{"compound": "Si: silicon with 1 B and 1 P added, and 4 Si removed, structure 2d03fe", "method": "PBEsol", "energy from the start [eV]": 0.56}
{"compound": "HfO2: monoclinic HfO2 with 1 Mg and 1 O added, in charge state +2, structure d2be5b", "method": "PBEsol", "energy from the start [eV]": 0.37}